Crystal, Space group, Theory, Result
Sc2ReSi2, #127, r²SCAN, "electrons per atom (filled shells, Sc 3d) 1.9; band centre from the Fermi level (filled shells, Sc 3d) -2.14 eV; electrons per atom (filled shells, Re 5d) 6.2; band centre from the Fermi level (filled shells, Re 5d) -1.99 eV; electrons per atom (filled shells, Si 3p) 3.1; band centre from the Fermi level (filled shells, Si 3p) -3.21 eV"
SrNi2F8, #5, r2SCAN+U, shear modulus 28.4 GPa; Young's modulus 71.3 GPa; Poisson ratio 0.25; density 4.21 g/cm³; hydrostatic bulk modulus 47.9 GPa; universal anisotropy index 1.1
Ta4Rh5In, P4/mmm, r²SCAN, interband ε2 (3 eV) 17; interband ε2 (5 eV) 12
Tl3Mg2SnF9, #164, r²SCAN, distance to the next valence band 1.05 eV
C24H24N10O2Pd, #2, r2SCAN+rVV10, electron density of states mass 1.7 m_e; effective density of conduction states at 300 K 5.4e+19 per cm³; distance to the next conduction band 0.33 eV; hole mass 45 m_e; hole density of states mass 16 m_e; effective density of valence states at 300 K 1.7e+21 per cm³
FrPb(CO3)F, #187, r²SCAN, hole mass (in the ab plane) 1.2 m_e; hole mass (along c) 0.64 m_e
Sr2Mg12Ag5, #166, r²SCAN, formation energy -0.13 eV/atom
C6H14Cl2FeNO5, P-1, r2SCAN+rVV10 shifted to the HSE06 gap, refractive index at long wavelengths 1.63; electronic permittivity 2.65; refractive index at 589 nm 1.66; birefringence at long wavelengths 0.046; birefringence at 589 nm 0.057; Abbe number 26